According to PBEsol ΔSCF on r²SCAN geometries, a Hf atom (bonded to 6 O at 1.94 to 2.23 Å; 2.9 Å from the defect's centre; 3.0 Å into the monoclinic HfO2(010) from the electrode's outer plane) at H on O's site (2.0 Å into the monoclinic HfO2(010) from the electrode's outer plane) in a stack of monoclinic HfO2(010) sandwiched between TiN(001) electrodes with an excess of 7.5 O atoms/nm² (remark: atoms' shifts narrowly missed their lab check; one small model of the interface; includes a wider rearrangement of the stack; atoms move off their sites; the oxide's binding energies are probably too high) has a difference of the Hf 4f binding energy from that of gaseous HfF4 (the solid's counted from the Fermi level, and the gas's from the vacuum level) of -8.94 eV.
At the LAK ΔSCF on r²SCAN geometries level, a Hf atom (bonded to 5 O at 1.98 to 2.68 Å and 1 N at 2.10 Å; 2.6 Å from the defect's centre; 2.5 Å into the monoclinic HfO2(001) from the electrode's outer plane) at an O vacancy (1.9 Å into the monoclinic HfO2(001) from the electrode's outer plane) in a stack of TaN–monoclinic HfO2–TaN junction with all three layers (001)-oriented (remark: atoms' shifts narrowly missed their lab check; one small model of the interface; the stack has a lower, rebuilt form; atoms move off their sites; the oxide's binding energies are probably too high) shows a difference of the Hf 4f binding energy from that of gaseous HfF4 (the solid's counted from the Fermi level, and the gas's from the vacuum level) of -9.28 eV.
At the PBEsol ΔSCF on r²SCAN geometries level, a Hf atom (bonded to 6 O at 2.04 to 2.47 Å and 1 H at 2.05 Å; bonded to the added H; 2.9 Å into the monoclinic HfO2(001) from the electrode's outer plane) at interstitial H (1.8 Å into the monoclinic HfO2(001) from the electrode's outer plane) in a stack of monoclinic HfO2(001) between Ti3AlC(001) electrodes (remark: atoms' shifts narrowly missed their lab check; one small model of the interface; the stack's own moments are left out; a final state screened by an electron from the metal, up to 1 eV under the poorly screened one; the oxide's binding energies are probably too high) shows a difference of the Hf 4f binding energy from that of gaseous HfF4 (the solid's counted from the Fermi level, and the gas's from the vacuum level) of -8.55 eV.